DFT results

Task: estimate the rev-vdW-DF2 result for the reaction Zr(MeCp)2(CH3)* → Zr(MeCp)2* + CH3* on Si-terminated ZrSi2(021) (axes c < a < b) (remark: this method puts whole depositions too far uphill).
Answer: reaction energy with each species adsorbed separately -1.17 eV

Task: estimate the r2SCAN+rVV10 result for the etch step (*O)SiF3 + HCl(g) + NH3(g) → *OH + NH3(g) + SiClF3(g) (HCl breaking the last Si-O back bond, with NH3 as the proton's relay; once the site has reacted with 2 HF) on amorphous SiO2 with 4.1 OH per nm² (at the Si that starts bonded to F at 1.56, F at 1.57, F at 1.57 and O at 1.60 Å, whose 1.60 Å bond breaks, 1.45 nm² cell) (remark: not checked against measurements; one patch of a glass that a learned potential made; one site of one small amorphous model; the surface is metastable, as it has a lower form).
Answer: reaction energy from separated reactants to separated products 0.35 eV

Task: estimate the RPBE//rev-vdW-DF2 result for the reaction ZrI* + H* → Zr* + HI* on Al-terminated D023-ZrAl3(110) (remark: this method puts whole depositions too far uphill).
Answer: reaction energy with each species adsorbed separately 2.51 eV

Q: What does r2SCAN+rVV10//rev-vdW-DF2 give for CH3OH* → CH2OH* + H* on Mo(321) already carrying 2.7 × 10¹⁴ CH2CHCH2/cm² (slab area 1.11 × 10⁻¹⁴ cm² per cell) (remark: not checked against measurements)?
A: The reaction energy with each species adsorbed separately is -0.60 eV.

Task: estimate the optB88-vdW//rev-vdW-DF2 result for SiICH3* → SiCH3* + I* on Si/Ti-terminated Ti5Si3(0001) (remark: not checked against measurements; the program warned about an electronic state).
Answer: reaction energy with each species adsorbed separately -1.07 eV

Q: What does rev-vdW-DF2//r2SCAN+rVV10 give for the reaction O-H* + SiCl4 → O-SiCl3* + HCl (first ligand exchange) on hydroxylated monoclinic-phase HfO2(-111) at 2.3 terminal OH, 2.3 bridging OH and 2.3 H2O per nm² (simulation box cross-sectional area: 1.31 nm2) (remark: not checked against measurements)?
A: The final-state energy with the by-product desorbed, referenced to the isolated reactants (best site found) is -0.69 eV.

Task: estimate the rev-vdW-DF2//r2SCAN+rVV10 result for the etch step *RuBr + *Br → RuBr2(g) (the Ru is an adatom, and takes Br from the terrace) on RuAl(110) with 1.0 Br per nm² on its terrace (1.00 nm² cell) (remark: not checked against measurements; its electronic state is in doubt; r2SCAN+rVV10's magnetism here may be an artefact).
Answer: energy change of the surface reaction up to the adsorbed products, without desorption 0.22 eV

Q: What does HSE06-D3(BJ)//r2SCAN+rVV10 give for the reaction O-H* + ZrCp(NMe2)3 → O-Zr(C5H5)(NMe2)2* + HNMe2 (first ligand exchange) on OH-terminated anatase TiO2(001) with 4.7 terminal OH groups per nm² (slab model with a 1.28 nm² lateral cell) (remark: not checked against measurements)?
A: The reaction energy from separated reactants to separated products is -1.63 eV, the best-site reaction energy including product desorption, from separated reactants to separated products (best of the sites found) is -2.04 eV, the energy of the adsorbed products relative to the separated reactants, before desorption is -1.74 eV and the energy of desorption of the gaseous product is 0.11 eV.

Q: What does rev-vdW-DF2 give for the reaction cyclo[CH2CH2CH2CH2CH2CH2CH2CH2]* → cyclo[CH2CH2CH2CH2CH2CH2CH2CH]* + H* on Al/Cu-terminated η2-CuAl(001) (axes b < c < a) (remark: not checked against measurements)?
A: The reaction energy with each species adsorbed separately is 0.01 eV.

Q: What does RPBE//r2SCAN+rVV10 give for the ligand transfer F* + SnCl4 → Cl* + SnFCl3, which hands Cl to a top Mg atom (originally bonded to 5 F) on MgF2(110) (1.58 nm² cell) (remark: not checked against measurements; the product has a lower form)?
A: The reaction energy from the separated reactants to the separated products is 1.58 eV and the ΔE_des of the gaseous product is 0.55 eV.

Task: estimate the rev-vdW-DF2 result for the reaction cyclo[C(CH3)N(CH3)SiHN(CH3)]* → SiHN(C(CH3)(NCH3))(CH3)* on Ni/Si-terminated NiSi(010) (axes b < a < c) (remark: not checked against measurements).
Answer: reaction energy with each species adsorbed separately -0.07 eV

Task: estimate the r2SCAN+rVV10//rev-vdW-DF2 result for SiF(CH3)2(a) → SiFCH3(a) + CH3(a) on the platinum (111) surface (remark: not checked against measurements).
Answer: reaction energy with each species adsorbed separately -0.66 eV